Simulation summary

r²SCAN+rVV10 gives a ferroelectric Pca2_1 Hf₀.₅Zr₀.₅O₂(001) film sandwiched between Ti-terminated TiB₂(0001) electrodes under short-circuit conditions (8 cation planes thick, ordered alloy, AlB2-type TiB2 strained to fit the film, abrupt single-domain model, polarization counted from cubic fluorite, polarized from bottom to top, with one O moved from the film's outermost layer into the electrode at the top interface, one per 79 Å², neutral cell) (remark: not checked against measurements) a relaxed d_min(vac–Zr) of 1.98 angstrom, a relaxed d_min(vac–O) of 2.45 angstrom, a relaxed d_min(vac–Hf) of 1.91 angstrom, a relaxed d_min(O–Ti) for the moved O of 1.91 angstrom and a relaxed d_min(O–B) for the moved O of 1.43 angstrom.